(111)B-oriented GaAs with a clean 2×2 surface, reaction In(CH3)3(g) → In(CH3)2* + CH3* (dissociative adsorption) at two atoms of one trimer (bare As and bare As), cell cross-section 1.66 nm² parallel to the surface by RPBE//r²SCAN+rVV10 (remark: not checked against measurements; other bonds change too) -> reaction energy (from the separated reactants to the product) 1.11 eV
conversion of adsorbed RuF5 and adsorbed AlCl2 into adsorbed RuF4 and adsorbed AlCl2F on Al-terminated RuAl(100) by r²SCAN+rVV10//rev-vdW-DF2 (remark: this method puts whole depositions too far uphill) -> reaction energy (each species adsorbed separately) -2.85 eV
cleavage of hydrogen from surface-bound CHNH, with CNH and H both staying adsorbed, on θ-CuAl2(001) terminated by aluminum by optB88-vdW//rev-vdW-DF2 (remark: not checked against measurements) -> reaction energy (each species adsorbed separately) 0.90 eV
cyclo[CCCH2CHCCHCHCH2]* → cyclo[CCCH2CHCCCHCH2]* + H* on Rh(211) by RPBE//rev-vdW-DF2 (remark: not checked against measurements) -> reaction energy (each species adsorbed separately) -0.32 eV
reaction Ta((CH3)3CN)(N(CH3)2)3* → Ta((CH3)3CN)(N(CH3)2)2* + N(CH3)2* on N-terminated ε-TaN(10-11) by optB88-vdW//rev-vdW-DF2 (remark: this method puts whole depositions too far uphill) -> reaction energy (each species adsorbed separately) -1.94 eV
HF* → F* + H* on F-precovered Mo(321) (10.8 F atoms/nm²), 1.11 nm² of surface per periodic cell by r²SCAN+rVV10//rev-vdW-DF2 (remark: not checked against measurements) -> reaction energy (each species adsorbed separately) -0.90 eV
elementary step HCO* + * → CH* + O* on Ru(0001) by RPBE//rev-vdW-DF2 (remark: not checked against measurements) -> reaction energy (each species adsorbed separately) -1.19 eV
the reaction CHCHCH* → C2H2* + CH* on Si-terminated MnP-type RhSi(011) (axes b < a < c) by r²SCAN+rVV10//rev-vdW-DF2 (remark: not checked against measurements) -> reaction energy (each species adsorbed separately) 1.19 eV
reaction Al(hfac)* → Al* + hfac* on Ir(111), hfac: hexafluoroacetylacetonate by r²SCAN+rVV10//rev-vdW-DF2 (remark: this method puts whole depositions too far uphill) -> reaction energy (each species adsorbed separately) 1.29 eV
clean Cu(111), reaction RuO4 → RuO3* + O* at a full inhibitor layer of aniline (bound by aniline → C6H6N* + ½ H2; 5.4 per nm²), less one molecule per cell,, cell footprint 1.48 nm² by r²SCAN+rVV10 (remark: not checked against measurements) -> reaction energy (from the separated reactants to the adsorbed products) -2.32 eV
CHNC* dissociation into CH* and CN* on the Co/Si-terminated CoSi(100) surface by rev-vdW-DF2 (remark: not checked against measurements) -> reaction energy (each species adsorbed separately) -0.10 eV
silicon (100) surface, 2×1 dimer reconstruction, with one hydrogen atom on each dimer atom, reaction SiCl4 → SiCl3* + Cl* (opening one of the surface's Si-Si bonds), cell footprint 1.18 nm² by ωB97M-V//r²SCAN+rVV10 (remark: not checked against measurements; other bonds change too) -> reaction energy (from the separated reactants to the adsorbed products) -0.31 eV
the reaction SiClOH* → OH* + SiCl* on Si-terminated Mo5Si3(110) by RPBE//rev-vdW-DF2 (remark: not checked against measurements) -> reaction energy (each species adsorbed separately) 0.27 eV
OH-terminated a-WO3 (4.1 OH/nm²) as a model for tungsten native oxide, reaction Ru(cymene)(chd) → C16H21Ru* + H* (by C-H scission; Ru(cymene)(chd) = (1,3-cyclohexadiene)(p-cymene)ruthenium), cell footprint 1.46 nm² by r²SCAN+rVV10 (remark: not checked against measurements; one patch of a glass that a learned potential made) -> reaction energy (from the separated reactants to the adsorbed products) -0.10 eV
a-Al2O3 with a surface OH coverage of 7.2 per nm², reaction O-H* + SiMe2Cl2 → O-SiMe2Cl* + HCl (SiMe2Cl2 = dichlorodimethylsilane), cell footprint 1.11 nm² by r²SCAN+rVV10 (remark: not checked against measurements; one patch of a glass that a learned potential made; the slab has a lower form) -> reaction energy (from the separated reactants to the separated products) -0.59 eV
Mo(NH3)F2* dissociation to MoF2* + NH3* on β-Mo2N(001) (Mo/N termination) by optB88-vdW//rev-vdW-DF2 (remark: this method puts whole depositions too far uphill; the program warned about an electronic state) -> reaction energy (each species adsorbed separately) -0.04 eV
reaction Si3H8* → SiH3SiH2* + SiH3* on Si-terminated tetragonal MoSi2(112) precovered with 12.1 O per nm², 1.24 nm² of surface per periodic cell by rev-vdW-DF2 (remark: not checked against measurements; the surface itself rearranges; the layer has a lower arrangement that the search missed; may include a further rebuilding of the surface) -> reaction energy (each species adsorbed separately) 0.06 eV
fluorinated wurtzite ZnO(10-10), with 11.9 F per nm², ligand transfer F* + SiHCl(CH3)2 → H* + SiFCl(CH3)2, which hands H to a top Zn atom (originally bonded to 4 F and 1 O), 1.34 nm² cell by r²SCAN+rVV10 (remark: not checked against measurements; other bonds change too; the surface is metastable, as it has a lower form) -> reaction energy (from the separated reactants to the separated products) -0.09 eV, reaction energy (from the separated reactants to the adsorbed products, before desorption) -0.96 eV, desorption energy of the gaseous product 0.87 eV
dissociation of adsorbed SiHCl3 into adsorbed SiCl3 and adsorbed H on the Ru/Si-terminated (110) surface of CsCl-type RuSi by RPBE//rev-vdW-DF2 (remark: not checked against measurements) -> reaction energy (each species adsorbed separately) -1.13 eV
SrTiO3 (amorphous), reaction Ti-O + H2O → Ti-OH + H-O of one molecule with one Ti-O bond, at a representative 1.87 Å Ti–O bond, attacked Ti coordinated by 4 O, leaving O by 2 Ti and 2 Sr at 89°, 91° and 136° to the bond by r²SCAN+rVV10 (remark: this method missed its lab check on reaction energies; a learned potential made the glass; other bonds change too; the search is unsure in glasses with a metal) -> reaction energy (from the free gas and the empty glass, negative if favourable) -0.37 eV
amorphous MoO3 slab with a surface OH density of 4.1 per nm², modeling the native oxide on molybdenum, reaction Ru(tmm)(CO)3 → Ru(tmm)(CO)2* + CO (Ru(tmm)(CO)3 = tricarbonyl(trimethylenemethane)ruthenium) at a full inhibitor layer of (dimethylamino)trimethylsilane (bound by SiMe3(NMe2) + H* → SiC3H9* + C2H7N; 2.7 per nm²), less one molecule per cell,, cell footprint 1.46 nm² by HSE06-D3(BJ)//r²SCAN+rVV10 (remark: not checked against measurements; one patch of a glass that a learned potential made) -> reaction energy (from the separated reactants to the adsorbed products) 0.40 eV, reaction energy (from the separated reactants to the separated products) 0.59 eV
a-SiO2 with a surface OH coverage of 4.1 per nm², reaction OH* + aniline → NHPh* + H2O, cell footprint 1.45 nm² by r²SCAN+rVV10 (remark: not checked against measurements; one patch of a glass that a learned potential made; the gaseous product is hardly bound there; the slab has a lower form) -> reaction energy (from the separated reactants to the adsorbed products) 0.46 eV
NH3* + Cl* → NH2* + HCl* on γ-TiAl(110) (Al termination) by rev-vdW-DF2 (remark: not checked against measurements) -> reaction energy (each species adsorbed separately) 0.95 eV
Rh(CH2CHCH2)2* dissociation into Rh(CH2CHCH2)* and CH2CHCH2* on the Al/Rh-terminated RhAl(110) surface by RPBE//rev-vdW-DF2 (remark: this method puts whole depositions too far uphill) -> reaction energy (each species adsorbed separately) -0.31 eV
elementary step AlClF* → AlCl* + F* at the Al/Co-terminated (110) surface of CoAl by r²SCAN+rVV10//rev-vdW-DF2 (remark: this method puts whole depositions too far uphill; the slab's lower magnetic state isn't used) -> reaction energy (each species adsorbed separately) 0.53 eV
Ge(110) with H termination away from the reaction site, reaction Cl* + H* → HCl(g) (recombinative desorption) at two bonded surface atoms (Ge-Cl and Sn-H), cell cross-section 1.36 nm² parallel to the surface by HSE06-D3(BJ)//r²SCAN+rVV10 with a CCSD(T) cluster correction (remark: not checked against measurements) -> reaction energy (to the separated products) 1.65 eV, reaction energy (to the adsorbed products, before desorption) 1.41 eV, desorption energy of the gaseous product 0.24 eV
clean W(110), reaction [C4H7O]* + Mo(NtBu)2(NMe2)2 → NMe2* + [C4H7O]Mo(NtBu)2(NMe2)* (Mo(NtBu)2(NMe2)2 = bis(tert-butylimido)bis(dimethylamido)molybdenum) at a full inhibitor layer of butanal (bound by butanal → C4H7O* + ½ H2; 4.0 per nm²), cell footprint 1.48 nm² by rev-vdW-DF2//r²SCAN+rVV10 (remark: not checked against measurements) -> reaction energy (from the separated reactants to the adsorbed products) 1.85 eV
adsorbate-free amorphous InGaZnO4, etch step HBr(g) → Br (on 2 Zn) + H (on 1 O) (HBr splitting its H-Br bond, starting over In and O), simulation cell with a 1.16 nm² cross-section parallel to the surface by rev-vdW-DF2//r²SCAN+rVV10 (remark: not checked against measurements; one patch of a glass that a learned potential made) -> reaction energy (from the separated reactants to the product) -2.47 eV
the reaction Ni(CH2CHCH2)(Cp)* + O* → Ni(cyclo[CCHCHCHCH])(CH2CHCH2)* + OH* on Ni(111) by RPBE//rev-vdW-DF2 (remark: this method puts whole depositions too far uphill) -> reaction energy (each species adsorbed separately) -1.00 eV
elementary step CH3CHC* + * → CH2CHC* + H* on TaSi2(10-12) with Si termination by optB88-vdW//rev-vdW-DF2 (remark: not checked against measurements; the surface itself rearranges) -> reaction energy (each species adsorbed separately) 0.01 eV
IrH(PF3)3_ad → Ir(PF3)3_ad + H_ad on IrSi (011) (Si-terminated, axes b < a < c) by optB88-vdW//rev-vdW-DF2 (remark: this method puts whole depositions too far uphill) -> reaction energy (each species adsorbed separately) -0.32 eV
the reaction W(CH3C(CH2)(CH3)N)((CH3)3CN)(N(CH3)2)2* → W((CH3)3CN)(N(CH3)2)2* + CH3C(CH2)(CH3)N* on Si-terminated tetragonal WSi2(112) by r²SCAN+rVV10//rev-vdW-DF2 (remark: this method puts whole depositions too far uphill) -> reaction energy (each species adsorbed separately) -1.23 eV